Simulation summary

crystal & case & theory & remark & G(products) − G(reactants) at 25 °C [kJ mol⁻¹] \\
\hline
the aqueous reaction H2O + SiF(OH)2(OSiH3) → SiH3(OH) + SiF(OH)3 & undissociated molecules at 1 mol/L in pure water, no explicit solvent & r2SCAN-D4/SMD//B3LYP-D4 & checked against only a few measurements & 2.5 \\